DFT results

1. (0001) surface of AlN with 3/4 of the first-layer aluminum atoms bonded to OH and 1/4 to H2O, etch step *Al + *OH + HI(g) → *Al-I + H2O(g) (HI turning OH into H2O), simulation box with 1.00 nm² in-plane area: r2SCAN+rVV10 (remark: other bonds change too; the polar slab has an unscreened field; the surface is metastable, as it has a lower form) zero-point correction to the reaction energy (from the separated reactants to the separated products) 0.06 eV
2. amorphous Zr2Al2O7, reaction Al-O + H2 → Al-H + H-O of one molecule with one Al-O bond, at one 2.08 Å bond picked as typical, with the attacked Al bonded to 5 O, and the leaving O to 2 Al and 2 Zr at angles of 91°, 94° and 109° to the bond: r2SCAN+rVV10 (remark: a learned potential made the glass; other bonds change too) zero-point correction to the reaction energy (from the free gas and the empty glass) 0.28 eV
3. HfAl2O5 in the amorphous state, reaction Hf-O + HBr → Hf-Br + H-O of one molecule with one Hf-O bond, for cleavage of an individual 2.11 Å Hf–O bond chosen for a low-lying transition state, target Hf bearing 7 O, departing O shared by 3 Hf and 1 Al at 93°, 105° and 150° to that bond: r2SCAN+rVV10 (remark: a learned potential made the glass; other bonds change too; the molecule falls apart with no barrier; the attacked bond doesn't fully break) zero-point correction to the reaction energy (from the free gas and the empty glass) 0.18 eV
4. α-AlF3(01-12) at its fivefold site, ligand transfer F* + AlCl(CH3)2 → Cl* + AlF(CH3)2, which hands Cl to a top Al atom (originally bonded to 5 F; already with 2 Cl in place of as many F), 1.92 nm² cell: r2SCAN+rVV10 (remark: other bonds change too; the ligand ends on another atom) zero-point correction to the reaction energy (from the separated reactants to the separated products) -0.03 eV
5. bare Co(0001), reaction W(CO)5* → W(CO)4* + CO* (further dissociation; following W(CO)6 → W(CO)5* + CO*; the grafted W is bonded to three Co of the surface), 0.84 nm² cell: r2SCAN+rVV10 (remark: the initial surface has a lower form) zero-point correction to the reaction energy -0.03 eV
6. bare GaSb(110), etch step *GaCl + HCl(g) → *GaCl-Cl + H (on 1 Sb) (HCl splitting its H-Cl bond; once the site has reacted with 1 HCl), 1.58 nm² cell: r2SCAN+rVV10 (remark: other bonds change too; the product isn't quite the equation's) zero-point correction to the reaction energy (from the separated reactants to the product) 0.02 eV
7. H-terminated 4H-SiC(0001) (one H per surface Si atom), etch step (*C)3SiH + Cl(g) → (*C)3Si• + HCl(g) (Cl• taking H), simulation box with 0.98 nm² in-plane area: r2SCAN+rVV10 (remark: on the hexagonally stacked one of this polytype's two terraces; without the halogen atom's spin-orbit coupling) zero-point correction to the reaction energy (from the separated reactants to the separated products) -0.06 eV
8. α-cristobalite SiO2(101) with 4.9 single silanols per nm², reaction O-SiH2(NEt2)* + OH → O-SiH2(NEtCHMe)* + H2O (hydrogen abstraction by a radical; following O-H* + SiH2(NEt2)2 → O-SiH2(NEt2)* + HNEt2; the grafted Si is bonded to one O of the surface), 1.63 nm² cell: r2SCAN+rVV10 zero-point correction to the reaction energy (from the separated reactants to the separated products) -0.04 eV
9. Sc2O3 in the amorphous state, reaction Sc-O + HF → Sc-F + H-O of one molecule with one Sc-O bond, single representative site, r(Sc–O) = 2.03 Å, 6 O on the attacked Sc, 4 Sc on the leaving O, angles to the bond 92°/98°/119°: r2SCAN+rVV10 (remark: a learned potential made the glass; other bonds change too; the molecule falls apart with no barrier; the attacked bond doesn't fully break; includes a lasting rearrangement of the glass) zero-point correction to the reaction energy (from the free gas and the empty glass) 0.08 eV
10. InGaZnO4 in the amorphous state, reaction In-O + H2S → In-SH + H-O of one molecule with one In-O bond, one In–O bond (2.09 Å, chosen for a low saddle-point energy), In under attack 5-fold coordinated by O, leaving O shared by 1 Zn and 2 In at 93° and 132° to the bond: r2SCAN+rVV10 (remark: a learned potential made the glass; other bonds change too; the molecule falls apart with next to no barrier; includes a lasting rearrangement of the glass) zero-point correction to the reaction energy (from the free gas and the empty glass) 0.17 eV
11. otherwise uncovered (2×1) Si(001) with SB steps in the rebonded configuration, reaction CH3* + H* → CH4(g) (recombinative desorption) at the two atoms of the upper terrace's last dimer (Si-CH3 and Si-H), slab model with a 4.73 nm² lateral cell: r2SCAN+rVV10 (remark: other bonds change too; the steps were kept buckled, though a level form with spins is lower in some methods) zero-point correction to the reaction energy (to the separated products) 0.00 eV
12. amorphous SiOCN with 11 at.% H (Si40O40N18C10H14 model), reaction Si-N + HBr → Si-Br + H-N of one molecule with one Si-N bond, one 1.69 Å bond picked for low TS energy, with 2 O and 2 N on the attacked Si and 1 H and 2 Si on the leaving N, whose other bonds make 117° and 135° with the reacting bond: r2SCAN+rVV10 (remark: the glass is a bond-switching model; the attacked bond doesn't fully break) zero-point correction to the reaction energy (from the free gas and the empty glass) 0.20 eV
13. Si52N56H16 model of Si-rich a-SiN:H with 13% hydrogen content, reaction Si-Si + NH3 → Si-NH2 + H-Si of one molecule with one Si-Si bond, at one 2.37 Å bond picked as typical, with the attacked Si bonded to 2 N and 2 Si, and the leaving Si to 1 H, 2 N and 1 Si at angles of 100°, 114° and 119° to the bond: r2SCAN+rVV10 (remark: the glass is a bond-switching model; other bonds change too) zero-point correction to the reaction energy (from the free gas and the empty glass) 0.09 eV
14. Nb2O5 in the amorphous state, reaction Nb-O + HF → Nb-F + H-O of one molecule with one Nb-O bond, one bond chosen for product stability, 1.88 Å long, coordination 5 O at the attacked Nb and 2 Nb at the leaving O, angle at that O 99°: r2SCAN+rVV10 (remark: a learned potential made the glass; other bonds change too; the molecule splits at another bond first; the attacked bond doesn't fully break) zero-point correction to the reaction energy (from the free gas and the empty glass) 0.11 eV
15. (110) surface of ZnF2 with one extra ZnF2 unit, ligand transfer F* + HCl → Cl* + HF, which hands Cl to the added Zn atom (originally bonded to 5 F), periodic surface cell, 1.65 nm² in area: r2SCAN+rVV10 (remark: the product has a lower form) zero-point correction to the reaction energy (from the separated reactants to the separated products) 0.03 eV
16. Ti(0001) with 3.4×10¹⁴ Cl/cm² on its terrace, etch step *TiCl2 + *Cl → TiCl3(g) (the Ti is an adatom, and takes Cl from the terrace), periodic surface cell, 1.19 nm² in area: r2SCAN+rVV10 (remark: r2SCAN+rVV10's magnetism here may be an artefact; the open-shell product is less sure) zero-point correction to the reaction energy (to the separated products) -0.04 eV